Within rVV10, hexagonal molybdenum rhenium selenide MoReSe4 (space group P-6m2) is found to have a net moment of 0.10 μB per atom.